When SrCaZr2O6 [P4/mmm] is calculated with GGA-PBEsol, the formation energy is -3.29 eV/atom. We ran r²SCAN on cubic CuGaSi [No. 215] (remark: doubtful: it includes the strain energy of another functional's geometry) and found that its formation energy is 0.12 eV/atom. We ran r2SCAN+D3(BJ) on monoclinic BiKO6Zr2 [No. 12] and found that its formation energy is -2.69 eV/atom. In the lab, Rb2O2 (Immm) shows a formation enthalpy of -472 kJ/mol, or -1.22 eV/atom (298 K). When cubic ORb [No. 225] is calculated with MACE-MPA-0 (machine-learned potential), the formation energy is -0.74 eV/atom. We ran LDA on TiNbN2 [P4/mmm] and found that its formation energy is -1.76 eV/atom. When spinel Ga2MgO4 is calculated with GGA-PBE (remark: doubtful: it includes the strain energy of another functional's geometry), the formation energy is -2.11 eV/atom. When Au3Cu5Sn8 [Pm] is calculated with MACE-MPA-0 (machine-learned potential), the formation energy is -0.09 eV/atom. We ran LDA on TaPtS4 [P2/m] (remark: doubtful: it includes the strain energy of another functional's geometry) and found that its formation energy is -0.72 eV/atom. We ran GGA-PBE on monoclinic GaN2Sc [No. 5] and found that its formation energy is -0.90 eV/atom. When orthorhombic AgIn [No. 74] is calculated with r²SCAN, the formation energy is 0.01 eV/atom. We ran PBE+SOC on hexagonal GeSi [No. 194] and found that its formation energy is 0.35 eV/atom. When tetragonal BiKO6Ti2 [No. 123] is calculated with r²SCAN, the formation energy is -2.62 eV/atom.